Simulation summary

Crystal	Case	Method	Remark	Valence band splitting at the K point (top two bands) [meV]	Electrostatic potential offset Δφ of the upper layer relative to the lower (averaged over atomic positions) [mV]
stack of two WSSe monolayers with opposing dipoles (S-W-Se/Se-W-S) in the AbA BcB arrangement	biaxial strain ε = +2%, site order: bottom to top, uppercase = anion	HSE06 on r2SCAN+rVV10 geometries	not checked against measurements	48	-39.2